First-principles data

Calculations on HfTiO4 (space group P-4m2) (at 12 GPa) with TPSS (remark: doubtful) yield an electron band mass of 1.05 m_e. With LDA, we obtain for HfZr$_3$O$_8$ (space group Pm, no. 6) (remark: doubtful) an electron band mass of 1.72 m_e.